DFT results

orthorhombic Fe3B [Pnma], (111) surface by r²SCAN → work function 4.0 eV
(112) tetragonal Fe2CoAl surface [P4/nmm] by r²SCAN → work function 4.8 eV
Sc4CoGe8 [Pmm2], (112) surface, no spin by r²SCAN → surface energy per unit area 1.1 J/m^2
orthorhombic TaRu2 [Pnma] by r2SCAN+rVV10 → shear modulus G 123 GPa, Young modulus 323 GPa
tetragonal Ga4SnSb2Te [I-42m] by r2SCAN+rVV10 → theoretical density 5.51 g/cm3, decomposition energy (negative if stable) 21 meV/atom, cohesive energy Ec 3.15 eV/atom
tetragonal Al2GeTe [I-42d] by r²SCAN → calculated band-gap energy 1.4 eV
V4W3Al [Pmmm] by r²SCAN (remark: the magnetic order is undecided) → largest atomic magnetic moment 0.37 Bohr magnetons, net magnetization 0.00 T, magnitude of the spin polarisation P at the Fermi energy 0.00 %, energy of the lowest non-ferromagnetic order relative to the ferromagnetic state -1 meV per magnetic atom
chalcopyrite ZnGeSb2, gap: G0W0, wavelength: 365, period: 100, width: 30, height: 150 by r2SCAN with the gap of G0W0 from r2SCAN, with independent particles → Re(ñ) of the film at 365 nm 3.67, imaginary part of the film's refractive index at 365 nm 2.24